DFT results

DFT-r2SCAN run on K2ZnTe2 (Ibam) finished: electronic permittivity by r2SCAN = 4.54
r²SCANh run on Mg14CdZnO16 (P4/mmm) finished: theoretical band gap with spin-orbit coupling = 4.54 eV, density = 4.21 g/cm³, energy above competing phases = 37 meV/atom
DFT-r2SCAN run on orthorhombic BeSiN2, (010) facet, atoms: as cut finished: semilocal ionisation energy = 6.45 eV, semilocal electron affinity = 0.65 eV
r²SCAN+U run on BaCaV2O7 (P21/c) finished: formation energy = -2.9 eV per atom
DFT-r2SCAN run on HoFeSi3 (Cmmm) finished: density = 6.13 g/cm³, energy above competing phases = 75 meV/atom, states at Fermi level = 0.41 per eV per atom
r²SCAN+rVV10 run on MnCr2O4 (Fd-3m) finished: largest atomic moment = 3.91 μB, magnetisation = 0.32 T, lead of parallel spins over the best other order = -49 meV per magnetic atom; vs measured: saturation moment per atom 0.166 μB (spinel)
r²SCAN+rVV10 run on L12 ScAl3, (221) facet finished: work function = 4.1 eV
HSE06 (on a learned potential's structures, which DFT didn't relax again where its forces were small, with any size correction from that potential's own relaxations, and in HSE06's lattice) run on AlVO3 (R-3) finished: migration barrier for interstitial H in all three directions, by HSE06 = 0.727 eV
r²SCAN+U run on Li12MgFe3(HPO4)4(PO4)4 (P-1) (remark: the magnetic order is undecided) finished: largest atomic moment = 3.46 μB, magnetisation = 0.08 T, lead of parallel spins over the best other order = -1 meV per magnetic atom
RPBE run on Mn6AlSi (P4/mmm), (100) surface finished: adsorption energy of OH by RPBE = -1.32 eV
r²SCAN+rVV10 run on ZnSiF6 (R-3), (01-12) facet finished: ionization energy = 10.2 eV
DFT-r2SCAN run on HfTi2N2 (Immm), (103) surface finished: work function = 3.2 eV
DFT-r2SCAN run on Eu2Ge (Pnma) finished: formation energy = -0.7 eV per atom
the study of adsorption in HSE06 (starting from r²SCAN's structures) run on CdAlSbS (I2_12_12_1), (102) facet, slab: large finished: adsorption energy of H by HSE06 = 0.26 eV
DFT-PBEsol run on Ca2Cu2Zn15 (R-3m) finished: formation energy = -0.2 eV per atom
RPBE run on Pt5Se8 (F-43m), (100) facet (remark: on (100), next to Pt and Se) finished: energy of H2's fragments side by side in RPBE = 0.63 eV
r²SCAN+rVV10 run on NaRhSe2 (R-3m) finished: formation energy = -0.8 eV per atom
DFT-r2SCAN run on rhombohedral Sb (R-3m), (02-21) surface (remark: perhaps lowered by a distortion) finished: surface energy = 0.3 J/m²
DFT-r2SCAN run on Pb4TiO6 (Cc), (111) facet finished: surface energy = 0.2 J/m²
a fit to the RPA's screening (on r²SCAN's bands) run on CuSbS3 (P2_1/c) finished: inverse range of the screening = 1.21 Å⁻¹
DFT-r2SCAN run on InMo6S8 Chevrel phase finished: volume = 19 Å³ per atom
a hydrogen-like model (on r²SCAN's band mass) run on ordered Mg0.125Zn0.875Se (F-43m), indium-on-magnesium substitution (remark: a hydrogen-like estimate) finished: defect's donor level by HSE06, below the conduction-band bottom = 0.02 eV, defect's deepest level by HSE06, from the nearer band edge = 0.02 eV
HSE06+D3 run on AgCuZnGeTe4 (I-4) finished: theoretical least direct gap = 0.53 eV, theoretical band gap with spin-orbit coupling = 0.27 eV, density = 6.18 g/cm³, energy above competing phases = 30 meV/atom
r²SCAN+rVV10 run on Y2C2Te (C2/c) finished: formation energy = -0.9 eV per atom
DFT-r2SCAN run on Ba15HfZr4Ti12O48 (P1) finished: largest atomic moment = 0.42 μB, magnetisation = 0.00 T, lead of parallel spins over the best other order = -8 meV per magnetic atom
DFT-r2SCAN run on MnCo5Ga4 (P4/mmm) finished: largest atomic moment = 3.31 μB, magnetisation = 0.48 T, size of the spin polarisation at Fermi level = 12 %, lead of parallel spins over the best other order = 6 meV per magnetic atom
r²SCAN+rVV10 run on LiHgI3 (Cmc2_1), (130) facet (remark: perhaps lowered by a distortion) finished: surface energy = 0.2 J/m²
DFT-r2SCAN run on ScGa15Te8Se32 (I-4), (110) surface finished: surface energy = 0.2 J/m²
DFT-HSE06 run on Mn2V3O8 (C2/m) finished: theoretical band gap = 2.0 eV
DFT-r2SCAN run on MnNi7 (Fm-3m), (100) facet finished: surface energy = 2.5 J/m²
DFT-r2SCAN run on Sr3Ag4Ga4 (Immm) finished: shear modulus = 18 GPa, Young's modulus = 49 GPa
DFT-r2SCAN run on Sc6SiS4 (Cmcm) finished: shear modulus = 48 GPa, Young's modulus = 123 GPa